We ran DD-r²SCANH+SOC on BeMg3SeTeS2 [#8] and found that its theoretical minimum direct energy gap is 4.111 eV. When Al2BP3 [#44] is calculated with HSE06, the theoretical minimum direct energy gap is 1.901 eV. When CaZn3SeTe3 [#160] (+1.6% biaxial strain in (0001), no Poisson relaxation) is calculated with PBEsol, the theoretical minimum direct energy gap is 1.194 eV. We ran HSE06+D3(BJ) on In2Ga2S3Se [R3m] and found that its theoretical minimum direct energy gap is 1.689 eV, its directional harmonic mean hole mass ⟨1/mh*⟩⁻¹ is 0.377 mₑ, its modulus of rigidity (Hill average) is 21.34 GPa, its E_Hill is 53.76 GPa, its elastic stiffness c11 is 94.68 GPa and its elastic stiffness c12 is 30.72 GPa.